## UV2O6 (P-31m), (11-20) surface, 9.9 Å film
HSE06 results
remark: doubtful: it includes the strain energy of another functional's geometry
surface energy: 0.6 J/m2

## CaGa4O7 (C2/c), B substituting for Ga (site 2 of 2), 1 in 16
r²SCAN results
computed widest gap near the Fermi level: 3.380 eV
computed gap between filled and empty levels: 3.380 eV

## monoclinic ordered PtS₁.₅Se₀.₅ (No. 12), sheet, 1 monolayer
r²SCAN+D3(BJ) results
remark: doubtful
mean electron effective mass: 0.49 m_e

## cubic MnIr₂Ga (No. 225)
PBEsol results
density of states within about 0.4 eV of the Fermi level: 0.540 states/eV per atom
spin polarisation near the Fermi level: 88.79 %
largest spin moment on one atom: 3.375 μB

## rhombohedral Ca₃ZnMnO₆ (No. 167), Co-for-Zn substitution, 1 of 4 replaced
r²SCAN results
remark: not the ground state
net spin moment of the cell: 15 μB
largest spin moment on one atom: 2.645 μB

## Zn13Al2 (R-3m), neutral Al interstitial, 30-atom cell
optPBE-vdW results
density of states within about 0.4 eV of the Fermi level: 0.252 states/eV per atom

## trigonal Hf₂Ni₃CuAl₂ (No. 156), (112̄0) surface plane, 4.1-Å-thick slab
r²SCAN results
work function: 4.4 eV

## monoclinic Mg₂PdAu₈ (No. 12), (001) surface plane, 18.6-Å-thick slab
HSE06 results
work function: 4.6 eV

## tetragonal Nb₂WCrC₂ (No. 99), (110) surface plane, 4.4-Å-thick slab
HSE06 results
computed band gap: 0.0 eV

## IrMoO5 (Amm2), Al substituting for Ir, 1 in 4
LDA results
remark: doubtful: it includes the strain energy of another functional's geometry
substitution energy: -5.8 eV

## tetragonal Y₅Ir₄Ni (No. 123)
HSE06 results
computed band gap: 0.0 eV

## monoclinic Mg₂SnSiN₄ (No. 4), C-for-N substitution (site 4 of 4), 1 of 16 replaced
HSE06 results
computed widest gap near the Fermi level: 1.841 eV
computed gap between filled and empty levels: 1.841 eV
net spin moment of the cell: 1 μB
largest spin moment on one atom: 0.454 μB

## triclinic SrMg₁₁Ni (No. 2), neutral Ni self-interstitial, 26-atom supercell, referenced to the pure elements
HSE06 results
remark: doubtful: it includes the strain energy of another functional's geometry
formation energy: 0.1 eV

## Zr2Ta2MoC5 (C2/m), N substituting for C (next to 6 Ta), 1 in 15
r²SCAN+SOC results
density of states within about 0.4 eV of the Fermi level: 0.234 states/eV per atom

## orthorhombic Zr₂CrTi₂Mn (No. 63)
TM results
remark: doubtful: it includes the strain energy of another functional's geometry
energy of mixing from Zr2CrMn3 and Zr2CrTi3 in the P63/mmc structure: -42.21 meV/atom

## scheelite-type calcium molybdate (No. 88), Lu-for-Mo substitution, x_Lu = 25%
r²SCAN results
net spin moment of the cell: 3 μB
largest spin moment on one atom: 0.704 μB

## orthorhombic MgLaCd (No. 63)
LDA results
remark: doubtful: it includes the strain energy of another functional's geometry
energy of mixing from MgLa2 and MgCd2 in the I4/mmm structure: -192.3 meV/atom

## monoclinic Mn₂Fe₃Ni₅ (No. 10), neutral Fe vacancy (next to 3 Fe, 1 Mn and 8 Ni), 30-atom supercell, referenced to the pure elements
MACE-MPA-0 (machine-learned potential) results
formation energy: 1.6 eV

## La4Ag3Sn (I4/mmm), (100) surface, 5.4 Å film
r²SCAN results
mean distance to the nearest neighbour: 3.102 Å
distance between the film's outermost nuclei: 2.826 Å
shortest distance between two atoms: 3.035 Å

## Au2Sn3 (R-3c), Cd substituting for Au, 1 in 12
MACE-MPA-0 (machine-learned potential) results
substitution energy: 0.3 eV

## orthorhombic SrEuMg₂Bi₄ (No. 63)
r²SCAN results
formation energy: -0.7 eV/atom

## Zr3NO (R-3), (0001) surface, 10.4 Å film
HISS results
density of states within about 0.2 eV of the Fermi level: 0.419 states/eV per atom

## monoclinic Zr₂Ti₂C₃ (No. 12), (001) surface plane, 5.3-Å-thick slab
WC results
density of states within about 0.2 eV of the Fermi level: 0.988 states/eV per atom

## ScCoC₂, (100) film, approx. thickness 12 Å, Ni instead of the outermost Co
PBEsol results
computed band gap: 0.0 eV